Relaxed structures from a DFT study of Ge at the coincidence interface of Mo(110) with β-Si3N4(0001)

They can include metastable forms and reference structures, such as a clean host or a free molecule. Learned potentials proposed many of the starting structures, and made any amorphous part.

A periodic cell (GeMo89N64Si48), relaxed in r2SCAN with the first 43 atoms held:
202
Lattice="0 7.7175 0 -13.6428 0 0 -1.589 -1.1952 25.0863" pbc="T T T"
Mo -8.42 0.877 0.298
Mo -11.044 1.123 0.42
Mo -5.679 1.087 0.377
Mo -12.134 3.573 0.398
Mo -6.43 3.648 0.365
Mo -1.152 3.65 0.389
Mo -9.145 3.692 0.401
Mo -12.894 6.326 0.419
Mo -1.97 6.362 0.403
Mo -0.095 1.065 0.539
Mo -3.803 3.901 0.468
Mo -4.747 6.328 0.488
Mo -2.956 1.171 0.599
Mo -10.226 6.048 0.669
Mo -7.429 6.262 0.733
N -11.529 1.501 22.033
N -2.222 1.028 22.066
N -6.637 1.457 22.091
Si -14.833 2.458 22.116
N -9.056 4.964 22.099
N -4.761 5.199 22.065
N -13.46 5.405 22.12
Si -10.848 -0.092 22.189
Si -8.401 1.648 22.213
Si -4.013 3.615 22.18
N -2.261 3.849 22.215
Si -1.586 5.47 22.223
Si -7.99 6.339 22.232
N -9.079 0.025 22.329
N -4.514 -0.034 23.431
Si -12.052 2.371 23.426
N -13.751 2.521 23.428
Si -2.784 0.249 23.51
Si -5.623 1.343 23.496
Si -12.49 5.491 23.542
Si -5.175 6.053 23.508
N -11.491 -0.788 23.635
N -8.998 2.539 23.582
N -4.45 2.666 23.573
N -11.335 4.028 23.596
Si -9.538 4.213 23.588
N -6.906 6.341 23.62
N -2.11 6.243 23.74
Mo -10.15 2.353 2.585
Mo -7.411 2.397 2.607
Mo -0.168 4.973 2.605
Mo -11.98 7.513 2.646
Mo -6.502 -0.112 2.727
Mo -12.902 2.391 2.698
Mo -4.702 2.435 2.676
Mo -1.972 2.444 2.658
Mo -11.078 4.906 2.686
Mo -8.314 4.922 2.746
Mo -5.595 4.964 2.726
Mo -2.885 5.009 2.681
Mo -9.254 7.541 2.683
Mo -1.072 7.537 2.674
Mo -3.807 7.555 2.68
Mo -13.8 1.112 4.888
Mo -11.069 1.098 4.902
Mo -8.347 1.106 4.896
Mo -5.603 1.113 4.89
Mo -2.89 1.119 4.921
Mo -11.984 3.662 4.898
Mo -9.252 3.659 4.89
Mo -6.515 3.671 4.904
Mo -3.776 3.691 4.907
Mo -1.064 3.695 4.906
Mo -12.889 6.25 4.889
Mo -10.158 6.245 4.914
Mo -7.433 6.255 4.92
Mo -4.704 6.25 4.919
Mo -1.969 6.261 4.912
Mo -11.984 -0.179 7.126
Mo -9.248 -0.177 7.118
Mo -6.514 -0.179 7.136
Mo -3.775 -0.174 7.138
Mo -1.062 -0.164 7.137
Mo -12.891 2.404 7.133
Mo -10.154 2.386 7.11
Mo -7.423 2.389 7.095
Mo -4.705 2.416 7.144
Mo -1.968 2.401 7.13
Mo -11.079 4.965 7.12
Mo -8.331 4.96 7.143
Mo -5.591 4.986 7.118
Mo -2.872 4.994 7.146
Mo -13.794 4.963 7.152
Mo -5.619 1.032 9.311
Mo -11.071 1.123 9.331
Mo -8.307 1.143 9.327
Mo -9.271 3.677 9.335
Ge -6.526 3.706 9.311
Mo -12.877 6.25 9.339
Mo -2.899 1.075 9.366
Mo -13.823 1.171 9.371
Mo -11.934 3.668 9.388
Mo -3.74 3.702 9.361
Mo -1.078 3.702 9.389
Mo -10.15 6.24 9.367
Mo -4.738 6.221 9.422
Mo -7.429 6.255 9.368
Mo -1.985 6.276 9.413
Mo -4.761 2.467 11.324
Mo -9.167 -0.148 11.401
Mo -1.047 -0.171 11.549
Mo -12.018 -0.143 11.475
Mo -7.388 2.402 11.516
Mo -8.265 4.793 11.54
Mo -13.591 4.967 11.498
Mo -6.469 -0.075 11.649
Mo -10.191 2.338 11.596
Mo -12.883 2.371 11.58
Mo -10.944 5.06 11.629
Mo -3.792 -0.073 11.738
Mo -2.109 2.27 11.727
Mo -5.642 4.998 11.666
Mo -2.853 5.006 11.656
N -2.365 0.675 13.135
N -11.558 1.4 13.343
N -2.374 3.649 13.356
N -6.806 1.311 13.46
Si -4.118 3.517 13.485
N -9.18 4.981 13.485
N -4.674 5.2 13.493
Si -1.347 6.107 13.468
Si -10.902 -0.319 13.575
Si -8.538 1.582 13.583
Si -14.316 3.35 13.585
Si -8.028 6.317 13.553
N -9.177 -0.053 13.659
N -13.672 4.999 13.789
N -4.609 0.016 14.721
Si -2.849 0.253 14.804
Si -5.711 1.4 14.833
Si -12.053 2.215 14.846
N -11.374 3.843 14.838
Si -9.626 4.069 14.886
Si -5.264 6.099 14.86
N -13.794 2.458 14.97
N -8.923 2.474 15.01
N -4.628 2.775 14.962
Si -12.448 5.207 15.013
N -7.025 6.249 14.974
N -2.041 6.437 14.997
N -11.46 6.648 15.029
N -2.335 1.085 16.282
N -11.598 1.395 16.333
N -6.635 1.426 16.344
Si -1.234 2.454 16.327
Si -4.052 3.669 16.348
N -2.283 3.878 16.279
N -4.78 5.279 16.336
Si -10.865 -0.201 16.424
N -9.106 -0.011 16.398
Si -8.392 1.606 16.415
N -9.126 4.896 16.363
N -13.44 5.293 16.447
Si -1.559 5.486 16.377
Si -8.049 6.289 16.4
N -4.572 0.014 17.736
Si -2.815 0.211 17.744
Si -5.62 1.432 17.77
Si -12.118 2.266 17.759
N -13.89 2.407 17.776
N -8.869 2.472 17.846
N -4.556 2.842 17.798
N -11.396 3.877 17.793
Si -9.63 4.064 17.811
Si -5.288 6.117 17.781
N -7.054 6.278 17.835
N -2.055 6.334 17.818
Si -12.44 5.297 17.861
N -11.374 6.703 17.872
N -2.292 1.031 19.201
N -11.607 1.439 19.209
N -6.602 1.463 19.227
Si -1.232 2.445 19.217
Si -4.036 3.67 19.248
N -2.276 3.867 19.236
N -9.105 4.909 19.249
N -4.799 5.263 19.222
Si -10.845 -0.152 19.292
N -9.085 0.024 19.318
Si -8.366 1.634 19.29
N -13.437 5.344 19.287
Si -1.568 5.481 19.277
Si -8.04 6.317 19.291
Si -2.802 0.191 20.648
Si -12.103 2.321 20.623
N -13.869 2.448 20.64
N -11.36 -0.964 20.747
N -4.563 0.003 20.676
Si -5.609 1.428 20.662
N -8.863 2.483 20.728
N -4.524 2.813 20.689
N -11.384 3.932 20.713
Si -9.606 4.088 20.703
Si -12.43 5.352 20.709
Si -5.281 6.104 20.669
N -7.04 6.31 20.728
N -2.076 6.305 20.731

A periodic cell (GeMo89N64Si48), relaxed in r2SCAN with the first 43 atoms held:
202
Lattice="0 7.7175 0 -13.6428 0 0 -1.589 -1.1952 25.0863" pbc="T T T"
Mo -8.42 0.877 0.298
Mo -11.044 1.123 0.42
Mo -5.679 1.087 0.377
Mo -12.134 3.573 0.398
Mo -6.43 3.648 0.365
Mo -1.152 3.65 0.389
Mo -9.145 3.692 0.401
Mo -12.894 6.326 0.419
Mo -1.97 6.362 0.403
Mo -0.095 1.065 0.539
Mo -3.803 3.901 0.468
Mo -4.747 6.328 0.488
Mo -2.956 1.171 0.599
Mo -10.226 6.048 0.669
Mo -7.429 6.262 0.733
N -11.529 1.501 22.033
N -2.222 1.028 22.066
N -6.637 1.457 22.091
Si -14.833 2.458 22.116
N -9.056 4.964 22.099
N -4.761 5.199 22.065
N -13.46 5.405 22.12
Si -10.848 -0.092 22.189
Si -8.401 1.648 22.213
Si -4.013 3.615 22.18
N -2.261 3.849 22.215
Si -1.586 5.47 22.223
Si -7.99 6.339 22.232
N -9.079 0.025 22.329
N -4.514 -0.034 23.431
Si -12.052 2.371 23.426
N -13.751 2.521 23.428
Si -2.784 0.249 23.51
Si -5.623 1.343 23.496
Si -12.49 5.491 23.542
Si -5.175 6.053 23.508
N -11.491 -0.788 23.635
N -8.998 2.539 23.582
N -4.45 2.666 23.573
N -11.335 4.028 23.596
Si -9.538 4.213 23.588
N -6.906 6.341 23.62
N -2.11 6.243 23.74
Mo -10.163 2.357 2.577
Mo -7.417 2.4 2.601
Mo -0.175 4.974 2.604
Mo -11.989 7.515 2.643
Mo -6.509 -0.107 2.716
Mo -12.908 2.391 2.696
Mo -4.708 2.437 2.671
Mo -1.976 2.444 2.655
Mo -11.087 4.909 2.682
Mo -8.322 4.924 2.742
Mo -5.602 4.964 2.719
Mo -2.889 5.009 2.675
Mo -9.256 7.548 2.68
Mo -1.076 7.535 2.669
Mo -3.815 7.554 2.679
Mo -13.817 1.115 4.891
Mo -11.085 1.1 4.898
Mo -8.373 1.107 4.88
Mo -5.621 1.12 4.882
Mo -2.888 1.116 4.902
Mo -12.002 3.664 4.895
Mo -9.269 3.661 4.887
Mo -6.532 3.669 4.902
Mo -3.787 3.689 4.903
Mo -1.072 3.699 4.901
Mo -12.9 6.25 4.886
Mo -10.188 6.248 4.899
Mo -7.448 6.253 4.912
Mo -4.72 6.252 4.904
Mo -1.977 6.258 4.906
Mo -12.011 -0.178 7.127
Mo -9.271 -0.176 7.109
Mo -6.542 -0.174 7.118
Mo -3.79 -0.173 7.107
Mo -1.079 -0.174 7.125
Mo -12.915 2.403 7.131
Mo -10.183 2.391 7.11
Mo -7.439 2.399 7.113
Mo -4.707 2.404 7.109
Mo -1.988 2.413 7.131
Mo -11.1 4.961 7.123
Mo -8.373 4.967 7.111
Mo -5.611 4.969 7.121
Mo -2.892 4.981 7.144
Mo -13.824 4.965 7.155
Mo -5.635 1.047 9.287
Mo -11.1 1.124 9.328
Mo -8.353 1.113 9.311
Mo -2.887 1.123 9.324
Mo -9.268 3.668 9.335
Mo -6.556 3.691 9.285
Mo -7.457 6.226 9.33
Mo -4.767 6.212 9.339
Mo -12.913 6.26 9.343
Mo -13.861 1.167 9.387
Mo -11.979 3.662 9.39
Mo -3.802 3.692 9.397
Mo -1.099 3.704 9.412
Mo -10.19 6.228 9.356
Mo -2.008 6.261 9.396
Mo -9.185 -0.144 11.407
Ge -3.882 -0.137 11.405
Mo -4.763 2.415 11.369
Mo -12.057 -0.133 11.473
Mo -7.409 2.421 11.48
Mo -13.617 4.984 11.507
Mo -1.123 -0.165 11.612
Mo -6.54 -0.097 11.601
Mo -10.21 2.327 11.585
Mo -12.907 2.377 11.58
Mo -8.335 4.83 11.557
Mo -5.693 5.014 11.637
Mo -10.998 5.056 11.592
Mo -2.946 5.027 11.677
Mo -2.121 2.228 11.82
N -2.07 0.837 13.299
N -11.562 1.417 13.348
N -6.759 1.313 13.44
N -2.347 3.716 13.385
Si -4.09 3.494 13.51
N -9.112 4.987 13.52
N -4.689 5.146 13.485
Si -1.426 6.026 13.49
Si -10.896 -0.29 13.57
Si -8.499 1.594 13.578
Si -14.294 3.345 13.611
Si -7.995 6.343 13.572
N -9.162 -0.036 13.66
N -13.669 5.008 13.783
N -4.55 0.011 14.755
Si -2.79 0.283 14.819
Si -5.666 1.37 14.838
N -11.351 3.863 14.832
Si -12.03 2.234 14.86
Si -9.598 4.079 14.898
Si -5.214 6.1 14.852
N -13.761 2.491 15.006
N -8.897 2.479 15.006
N -4.588 2.749 14.983
Si -12.438 5.224 15.008
N -6.984 6.277 14.982
N -2.051 6.425 15.018
N -11.445 6.663 15.021
N -2.298 1.085 16.314
N -11.572 1.406 16.339
N -6.614 1.42 16.342
N -2.263 3.876 16.3
N -4.762 5.269 16.34
Si -10.845 -0.195 16.423
N -9.085 -0.008 16.396
Si -8.368 1.608 16.413
Si -1.211 2.458 16.351
Si -4.032 3.662 16.362
N -9.099 4.902 16.371
N -13.426 5.304 16.446
Si -1.549 5.486 16.392
Si -8.02 6.296 16.402
N -4.556 0.011 17.752
Si -2.799 0.212 17.757
Si -5.605 1.427 17.773
Si -12.099 2.272 17.766
N -13.867 2.414 17.795
N -8.852 2.474 17.844
N -4.543 2.837 17.809
N -11.378 3.883 17.794
Si -9.611 4.068 17.813
Si -5.269 6.114 17.781
N -7.036 6.28 17.841
N -2.044 6.333 17.831
Si -12.426 5.302 17.86
N -11.36 6.708 17.869
N -2.279 1.031 19.213
N -11.592 1.443 19.214
N -6.593 1.461 19.227
Si -1.221 2.444 19.227
N -2.266 3.865 19.247
N -4.789 5.26 19.226
Si -10.834 -0.15 19.293
N -9.075 0.024 19.318
Si -8.355 1.634 19.289
Si -4.027 3.668 19.255
N -9.094 4.91 19.252
N -13.427 5.346 19.287
Si -1.558 5.479 19.283
Si -8.029 6.318 19.292
Si -12.097 2.323 20.625
N -13.862 2.449 20.648
N -11.355 -0.963 20.747
N -4.559 0.002 20.681
Si -2.798 0.19 20.651
Si -5.604 1.426 20.664
N -8.859 2.483 20.727
N -4.52 2.811 20.694
N -11.378 3.933 20.715
Si -9.601 4.088 20.702
Si -12.424 5.353 20.709
Si -5.277 6.104 20.668
N -7.035 6.31 20.732
N -2.072 6.304 20.735

A periodic cell (GeMo89N64Si48), relaxed in r2SCAN with the first 43 atoms held:
202
Lattice="0 7.7175 0 -13.6428 0 0 -1.589 -1.1952 25.0863" pbc="T T T"
Mo -8.42 0.877 0.298
Mo -11.044 1.123 0.42
Mo -5.679 1.087 0.377
Mo -12.134 3.573 0.398
Mo -6.43 3.648 0.365
Mo -1.152 3.65 0.389
Mo -9.145 3.692 0.401
Mo -12.894 6.326 0.419
Mo -1.97 6.362 0.403
Mo -0.095 1.065 0.539
Mo -3.803 3.901 0.468
Mo -4.747 6.328 0.488
Mo -2.956 1.171 0.599
Mo -10.226 6.048 0.669
Mo -7.429 6.262 0.733
N -11.529 1.501 22.033
N -2.222 1.028 22.066
N -6.637 1.457 22.091
Si -14.833 2.458 22.116
N -9.056 4.964 22.099
N -4.761 5.199 22.065
N -13.46 5.405 22.12
Si -10.848 -0.092 22.189
Si -8.401 1.648 22.213
Si -4.013 3.615 22.18
N -2.261 3.849 22.215
Si -1.586 5.47 22.223
Si -7.99 6.339 22.232
N -9.079 0.025 22.329
N -4.514 -0.034 23.431
Si -12.052 2.371 23.426
N -13.751 2.521 23.428
Si -2.784 0.249 23.51
Si -5.623 1.343 23.496
Si -12.49 5.491 23.542
Si -5.175 6.053 23.508
N -11.491 -0.788 23.635
N -8.998 2.539 23.582
N -4.45 2.666 23.573
N -11.335 4.028 23.596
Si -9.538 4.213 23.588
N -6.906 6.341 23.62
N -2.11 6.243 23.74
Mo -10.148 2.368 2.575
Mo -7.405 2.414 2.601
Mo -0.163 4.987 2.599
Mo -11.975 7.526 2.64
Mo -6.498 -0.092 2.714
Mo -12.896 2.404 2.692
Mo -4.7 2.452 2.672
Mo -1.967 2.457 2.651
Mo -11.073 4.919 2.682
Mo -8.308 4.937 2.746
Mo -5.59 4.981 2.723
Mo -2.878 5.023 2.669
Mo -1.066 7.549 2.667
Mo -9.243 7.561 2.676
Mo -3.806 7.567 2.677
Mo -13.789 1.139 4.877
Mo -11.057 1.126 4.891
Mo -8.344 1.132 4.881
Mo -5.599 1.142 4.885
Mo -2.873 1.144 4.895
Mo -11.977 3.69 4.887
Mo -9.241 3.687 4.888
Mo -6.506 3.698 4.91
Mo -3.768 3.716 4.898
Mo -1.056 3.725 4.891
Mo -12.877 6.274 4.879
Mo -10.16 6.274 4.898
Mo -7.425 6.281 4.915
Mo -4.701 6.276 4.903
Mo -1.964 6.288 4.897
Mo -11.971 -0.137 7.115
Mo -9.232 -0.137 7.114
Mo -6.504 -0.14 7.137
Mo -3.761 -0.133 7.127
Mo -1.048 -0.135 7.102
Mo -10.144 2.433 7.107
Mo -7.408 2.443 7.113
Mo -4.678 2.447 7.109
Mo -12.873 2.451 7.104
Mo -1.95 2.453 7.106
Mo -13.778 5.017 7.126
Mo -11.055 5 7.117
Mo -8.335 5.007 7.118
Mo -5.575 5.012 7.136
Mo -2.868 5.028 7.138
Mo -5.612 1.094 9.301
Mo -2.89 1.133 9.292
Mo -13.779 1.199 9.309
Mo -11.051 1.182 9.319
Mo -8.307 1.168 9.326
Mo -9.229 3.718 9.341
Mo -6.511 3.745 9.298
Mo -12.854 6.312 9.32
Mo -11.947 3.737 9.39
Mo -3.765 3.745 9.364
Mo -1.029 3.787 9.355
Mo -10.145 6.279 9.357
Mo -7.405 6.273 9.352
Mo -4.701 6.297 9.417
Mo -1.952 6.334 9.39
Mo -4.727 2.419 11.317
Mo -9.162 -0.105 11.399
Ge -1.946 2.443 11.416
Mo -12.012 -0.028 11.46
Mo -1.021 -0.047 11.484
Mo -7.372 2.439 11.504
Mo -8.301 4.862 11.539
Mo -6.446 -0.079 11.637
Mo -10.167 2.406 11.597
Mo -12.883 2.48 11.555
Mo -10.961 5.114 11.624
Mo -2.913 5.055 11.644
Mo -13.633 5.15 11.555
Mo -3.71 0.001 11.663
Mo -5.625 5.089 11.656
N -2.364 3.487 13.196
N -2.233 0.125 13.282
N -11.568 1.417 13.324
N -6.798 1.309 13.462
Si -14.297 3.389 13.529
Si -4.116 3.433 13.493
N -9.21 4.999 13.496
N -4.655 5.103 13.528
Si -1.612 6.129 13.523
Si -10.91 -0.301 13.569
Si -8.529 1.603 13.583
Si -8.047 6.327 13.568
N -9.182 -0.031 13.657
N -13.771 5.12 13.796
N -4.64 -0.045 14.76
Si -5.715 1.35 14.848
Si -12.081 2.232 14.826
N -11.421 3.87 14.822
Si -2.887 0.097 14.904
N -13.823 2.474 14.934
Si -9.663 4.082 14.89
Si -5.277 6.031 14.867
N -8.937 2.488 15.011
N -4.61 2.703 14.983
Si -12.51 5.243 15.005
N -7.042 6.223 14.978
N -11.491 6.668 15.016
N -2.196 6.248 15.135
N -2.317 0.995 16.301
N -11.614 1.406 16.315
Si -1.246 2.388 16.313
N -2.306 3.784 16.313
Si -10.885 -0.195 16.415
N -9.123 -0.013 16.393
N -6.65 1.402 16.353
Si -8.405 1.605 16.414
Si -4.072 3.612 16.365
N -9.156 4.898 16.369
N -4.823 5.21 16.354
Si -8.068 6.281 16.404
N -13.465 5.274 16.466
Si -1.591 5.383 16.455
N -4.581 -0.028 17.746
Si -2.818 0.156 17.773
Si -5.631 1.394 17.779
Si -12.128 2.26 17.753
N -13.897 2.374 17.766
N -8.876 2.468 17.849
N -4.565 2.797 17.82
N -11.406 3.87 17.8
Si -9.643 4.058 17.816
Si -5.307 6.078 17.785
N -7.071 6.265 17.837
Si -12.449 5.288 17.866
N -2.079 6.275 17.871
N -11.392 6.704 17.865
N -2.291 1.003 19.208
N -11.609 1.436 19.204
N -6.611 1.44 19.235
Si -1.235 2.419 19.214
N -4.815 5.233 19.229
Si -10.853 -0.156 19.287
N -9.095 0.018 19.317
Si -8.372 1.626 19.291
Si -4.043 3.644 19.256
N -2.28 3.838 19.256
N -9.116 4.904 19.252
N -13.44 5.329 19.3
Si -1.571 5.45 19.313
Si -8.05 6.311 19.293
Si -12.105 2.316 20.621
N -13.87 2.437 20.637
N -11.363 -0.966 20.747
N -4.567 -0.009 20.678
Si -2.806 0.181 20.658
Si -5.612 1.416 20.665
N -8.865 2.48 20.729
N -4.527 2.799 20.701
N -11.384 3.926 20.719
Si -9.608 4.084 20.706
Si -12.427 5.347 20.712
Si -5.287 6.093 20.667
N -7.045 6.305 20.727
N -2.083 6.295 20.749

A slab (GeMo89N64Si48), relaxed in r2SCAN with the first 43 atoms held:
202
Lattice="0 7.7175 0 -13.6428 0 0 0 0 36.51" pbc="T T F"
N -2.222 1.028 15.489
N -11.529 1.501 15.456
N -6.637 1.457 15.515
Si -1.19 2.458 15.539
N -9.056 4.964 15.523
N -4.761 5.199 15.489
N -13.46 5.405 15.544
Si -8.401 1.648 15.637
Si -4.013 3.615 15.604
N -2.261 3.849 15.639
Si -1.586 5.47 15.646
Si -10.848 7.625 15.613
Si -7.99 6.339 15.655
N -9.079 0.025 15.752
Si -12.052 2.371 16.849
Si -2.784 0.249 16.934
Si -5.623 1.343 16.92
N -0.108 2.521 16.851
Si -5.175 6.053 16.932
N -4.514 7.683 16.855
N -8.998 2.539 17.006
N -4.45 2.666 16.996
N -11.335 4.028 17.02
Si -9.538 4.213 17.011
Si -12.49 5.491 16.966
N -6.906 6.341 17.044
N -11.491 6.929 17.059
N -2.11 6.243 17.164
Mo -10.009 7.399 18.808
Mo -0.08 2.378 18.908
Mo -10.734 2.497 18.911
Mo -8.019 2.453 18.875
Mo -2.741 2.455 18.899
Mo -0.84 5.131 18.929
Mo -3.559 5.167 18.913
Mo -12.633 7.645 18.93
Mo -7.268 7.608 18.887
Mo -5.392 2.706 18.978
Mo -6.336 5.132 18.998
Mo -1.684 7.586 19.049
Mo -4.545 7.692 19.109
Mo -11.815 4.852 19.179
Mo -9.018 5.067 19.243
N -2.361 4.244 6.618
N -9.1 0.046 6.715
N -2.051 7.692 6.694
N -11.547 1.46 6.888
N -6.644 1.483 6.898
N -9.165 4.961 6.914
N -4.965 5.295 6.873
Si -10.79 0.073 7.143
Si -8.222 1.504 7.146
Si -3.99 4.045 7.108
N -0.077 5.207 7.148
Si -1.654 6.112 7.054
Si -8.286 6.279 7.158
Si -0.916 3.731 7.286
Si -2.847 0.059 8.229
Si -5.604 1.477 8.222
Si -12.089 2.288 8.24
N -4.614 0.047 8.262
N -0.238 2.562 8.294
N -4.425 2.842 8.275
N -11.419 3.914 8.267
Si -9.65 4.097 8.27
Si -5.342 6.154 8.251
N -8.939 2.464 8.366
Si -12.457 5.313 8.376
N -7.115 6.391 8.387
N -11.381 6.717 8.352
N -2.303 6.178 8.647
N -2.278 0.976 9.692
Si -1.26 2.368 9.748
N -9.127 0.044 9.771
N -11.673 1.442 9.754
N -6.59 1.53 9.759
Si -8.352 1.661 9.827
Si -4.051 3.689 9.781
N -2.256 3.807 9.758
N -9.134 4.897 9.792
N -4.886 5.248 9.762
Si -8.088 6.316 9.846
Si -10.896 7.586 9.835
N -13.421 5.364 9.855
Si -1.564 5.425 9.925
N -4.573 0 11.194
Si -2.81 0.173 11.172
Si -5.605 1.431 11.192
Si -12.132 2.291 11.193
N -0.252 2.405 11.186
N -4.527 2.829 11.218
N -11.401 3.894 11.236
Si -9.639 4.079 11.237
Si -5.306 6.112 11.201
N -8.872 2.488 11.26
Si -12.433 5.318 11.274
N -7.078 6.316 11.261
N -2.062 6.298 11.331
N -11.371 6.732 11.269
N -2.287 1.02 12.624
N -11.608 1.452 12.633
N -6.599 1.47 12.648
Si -1.237 2.435 12.639
N -4.821 5.249 12.646
N -9.09 0.037 12.728
Si -8.36 1.644 12.706
Si -4.034 3.668 12.674
N -2.272 3.859 12.688
N -9.11 4.918 12.678
N -13.426 5.347 12.713
Si -8.049 6.329 12.721
Si -10.847 7.582 12.708
Si -1.558 5.467 12.753
N -4.565 -0.001 14.107
Si -2.805 0.192 14.073
Si -5.609 1.425 14.085
Si -12.104 2.325 14.05
N -0.225 2.447 14.06
N -8.861 2.486 14.148
N -4.523 2.809 14.115
N -11.38 3.933 14.148
Si -9.605 4.089 14.128
Si -12.422 5.353 14.134
Si -5.284 6.101 14.091
N -7.044 6.316 14.152
N -2.079 6.306 14.182
N -11.358 6.759 14.162
Mo -11.742 1.158 21.084
Mo -9.005 1.201 21.113
Mo -1.758 3.777 21.105
Mo -13.568 6.317 21.145
Mo -6.294 1.242 21.184
Mo -3.564 1.249 21.158
Mo -0.846 1.194 21.209
Mo -12.668 3.71 21.194
Mo -7.189 3.771 21.234
Mo -4.472 3.815 21.186
Mo -10.841 6.347 21.192
Mo -2.66 6.341 21.181
Mo -8.09 6.414 21.228
Mo -5.402 6.362 21.187
Mo -9.9 3.726 21.253
Mo -13.571 2.467 23.395
Mo -10.837 2.469 23.403
Mo -8.102 2.482 23.422
Mo -5.371 2.494 23.409
Mo -2.652 2.498 23.405
Mo -11.758 5.056 23.41
Mo -9.028 5.066 23.433
Mo -6.297 5.061 23.421
Mo -3.565 5.067 23.4
Mo -0.835 5.053 23.393
Mo -12.654 7.62 23.41
Mo -9.935 7.642 23.392
Mo -7.202 7.644 23.399
Mo -4.472 7.642 23.413
Mo -1.751 7.632 23.385
Mo -11.748 1.191 25.622
Mo -9.03 1.199 25.649
Mo -6.291 1.207 25.641
Mo -3.558 1.208 25.631
Mo -0.833 1.208 25.624
Mo -12.659 3.771 25.616
Mo -9.931 3.769 25.629
Mo -7.2 3.775 25.644
Mo -4.47 3.781 25.642
Mo -1.745 3.777 25.622
Mo -10.842 6.342 25.641
Mo -8.115 6.348 25.646
Mo -13.574 6.352 25.624
Mo -5.382 6.356 25.637
Mo -2.644 6.351 25.64
Mo -13.573 2.48 27.838
Mo -11.745 5.069 27.842
Mo -10.868 2.499 27.883
Mo -8.115 2.479 27.874
Mo -5.38 2.492 27.883
Mo -2.651 2.496 27.873
Mo -9.021 5.056 27.881
Mo -6.291 5.057 27.885
Mo -3.562 5.07 27.868
Mo -0.809 5.052 27.878
Mo -12.66 7.634 27.87
Mo -9.941 7.618 27.88
Mo -7.204 7.633 27.878
Mo -4.471 7.635 27.876
Mo -1.738 7.649 27.875
Mo -11.722 1.187 29.985
Mo -9.033 1.16 29.999
Mo -6.297 1.21 29.999
Mo -3.548 1.216 30.005
Mo -0.793 1.245 30.006
Mo -9.912 3.725 29.981
Mo -7.21 3.771 30.011
Mo -4.457 3.782 30.01
Mo -1.76 3.822 29.973
Mo -10.882 6.307 30.009
Mo -8.127 6.335 30.004
Mo -5.374 6.339 29.997
Mo -13.601 6.36 29.982
Mo -2.642 6.397 29.995
Ge -12.659 3.774 30.194
